formula & space group & theory & result \\
\hline
Y4ZnIn & P4/mmm & r²SCAN & resistivity times mean free path along worst axis 141 ×10⁻¹⁶ Ω m² \\
LiCdScF6 & #163 & r²SCAN & mean Bader basin volume (Li) 2.9 Å³; mean Bader basin volume (Cd) 14.4 Å³; mean Bader basin volume (Sc) 8.1 Å³; mean Bader basin volume (F) 14.6 Å³ \\